Computed values

Task: estimate the DFT (LDA) result for In2GaAlAs2P2 in No. 25 ([100], [010] shear strain component = +1.5%).
Answer: effective mass of electrons 0.07 m_0

Task: estimate the mBJ result for Mg2SSe in R-3m (+2.4% biaxial strain in the (11-20) plane, other dimensions held) (remark: doubtful).
Answer: effective mass of electrons 0.36 m_0

Task: estimate the vdW-DF-C09 result for cubic perovskite PbSnO3.
Answer: effective mass of electrons 0.22 m_0

Q: What does DFT-PBEsol give for ordered In0.2Ga0.8As in No. 119 (under biaxial strain of -2% in the (110) plane) (remark: doubtful: the gap is so narrow that the bands may be inverted)?
A: The effective mass of electrons is 0.02 m_0.

Task: estimate the DFT-PBE result for InAlO3 in No. 155.
Answer: effective mass of electrons 0.25 m_0

Task: estimate the DFT (LDA) result for InCu7O4 in No. 12 (-1% axial strain in the [001] direction).
Answer: effective mass of electrons 0.23 m_0

Task: estimate the rev-vdW-DF2 result for h-BN in No. 194 (under uniaxial strain of -2.4% in the [11-20] direction, other dimensions fixed).
Answer: effective mass of electrons 0.53 m_0

Task: estimate the DFT-r2SCAN result for In3Ga2AlP6 in No. 8 (+1% axial strain in the [100] direction).
Answer: effective mass of electrons 0.13 m_0

Q: What does DFT-PBE give for magnesite (MgCO3)?
A: The effective mass of electrons is 1.18 m_0.

Q: What does PBE+D3(BJ) give for ordered MoS0.25Se1.75 in No. 6 (remark: doubtful)?
A: The effective mass of electrons is 0.54 m_0.

Q: What does rev-vdW-DF2 give for GaN in No. 194?
A: The effective mass of electrons is 0.19 m_0.
In the lab, GaN (wurtzite, P63mc) shows an electron mass of 0.2 m_e (at band edge).

Q: What does DFT-r2SCAN give for Zn6SeSTe4 in No. 143?
A: The effective mass of electrons is 0.15 m_0.